trigonal BiMgRuO6 (P-31c, no. 163) by r²SCAN → field gradient Vzz (O) -8.87 ×10²¹ V/m², field gradient's asymmetry (O) 0.56, quadrupole coupling size (O) 5.49 MHz, highest NQR line (O) 1.56 MHz
tetragonal SrPtGeSi2 (I4mm, no. 107) by r²SCAN → field gradient Vzz (Sr) 1.38 ×10²¹ V/m², field gradient's asymmetry (Sr) 0.00, quadrupole coupling size (Sr) 10.1 MHz, highest NQR line (Sr) 1.69 MHz, field gradient Vzz (Ge) -6.66 ×10²¹ V/m², field gradient's asymmetry (Ge) 0.00